First-principles data

When H2(ads) on freestanding ML-MoS2 (coverage 0.72 per nm², intact) is calculated with r2SCAN+rVV10, the closest-contact distance between adsorbate H and surface S atoms not bonded to each other is 3.20 Å and the largest change in hydrogen-hydrogen bond length on adsorption is 0.001 Å.